First-principles data

Sn/Ge(110) stack / r2SCAN with HSE06 band edges / electron Schottky barrier 0.638 eV / hole Schottky barrier 0.0150 eV
Y2Hf2O5Se2 (space group I4/mmm) / r2SCAN+rVV10 / total magnetic moment per atom 0.00 μB per atom
Fm-3m Ag(110) on F-43m GaAs(110) / r2SCAN+rVV10 (remark: this method failed a lab check: work of separation) / work of separation 1.14 J/m^2
MgTi4N5 (space group I4/m, no. 87) / DFT (r2SCAN) / heat of formation -1.81 eV atom⁻¹
ZrO2(110) (polar orthorhombic hafnia structure)/Ta(110) interface / r2SCAN+rVV10 with HSE06 band edges / electron Schottky barrier 1.35 eV
hexagonal CaAgAs(10-10) with a NiAs-type RhTe(10-11) overlayer / r2SCAN+rVV10 (remark: this method failed a lab check: work of separation) / work of separation 1.97 J/m^2
rhombohedral YOF(01-12) with a Co2Si-type Ni2Ge(001) overlayer, lattice match 2 / r2SCAN+rVV10 / minimum distance across the interface d_min 1.88 Å / interface dipole 0.899 eV
orthorhombic SrSnO3(001)/cuprite Cu2O(110) / r2SCAN+rVV10 with HSE06 band edges / valence band offset (SrSnO3 relative to Cu2O) -2.43 eV / conduction band offset (SrSnO3 relative to Cu2O) -0.807 eV
P41212 SiO2(101) on R-3 MgPdF6(0001) / r2SCAN+rVV10 with HSE06 band edges / valence band offset (SiO2 relative to MgPdF6) 1.50 eV / conduction band offset (SiO2 relative to MgPdF6) 4.82 eV
face-centered cubic Pt(110) deposited on trigonal La2O3(01-11) / r2SCAN+rVV10 with HSE06 band edges (remark: this method failed a lab check: a barrier's change between two metals on one substrate) / electron Schottky barrier 2.82 eV / hole Schottky barrier 2.45 eV
chalcopyrite AgGaTe2(101) with a cubic RuSi(100) overlayer / r2SCAN+rVV10 / work of separation 1.24 J/m^2 / minimum distance across the interface d_min 2.41 Å / interface dipole 0.107 eV
F-43m LiZnN(110) on P3221 SiO2(01-11) / r2SCAN+rVV10 with HSE06 band edges / valence band offset (LiZnN relative to SiO2) 4.04 eV / conduction band offset (LiZnN relative to SiO2) -1.92 eV
MgI2 on ZrSe3 / r2SCAN+rVV10 with HSE06 band edges (remark: this method failed a lab check: barrier for holes) / valence band offset (ZrSe3 relative to MgI2) 0.965 eV
B1 LiF(100)/rhombohedral MgCN2(11-20) / r2SCAN+rVV10 with HSE06 band edges / valence band offset (LiF relative to MgCN2) -4.12 eV / conduction band offset (LiF relative to MgCN2) 2.70 eV
cubic Si(111) with a cubic Rb2O(110) overlayer, lattice match 2 / r2SCAN+rVV10 / minimum distance across the interface d_min 1.65 Å
Y2Si2O7(110) (thortveitite type)/Rh(001) interface / r2SCAN+rVV10 (remark: this method failed a lab check: a work of adhesion's change between two substrates) / work of separation 1.35 J/m^2 / work of adhesion (capped at twice the metal surface energy) 1.35 J/m^2 / wetting angle θ 124 degrees